ωB97X-D3(BJ) run on gas-phase protonolysis of CpTa(CO)4 by HI, giving TaI(CO)4 and CpH finished: distance between the newly bonded Ta and I atoms in the first product = 2.63 Å, Mayer bond order of the new Ta-I bond in the first product = 1.16, Hirshfeld charge of Ta in the first product = 0.25 e, length of the new hydrogen–carbon bond in the second reaction product = 1.11 Å, Mayer's bond order for the new hydrogen-carbon bond in the second-listed product = 0.92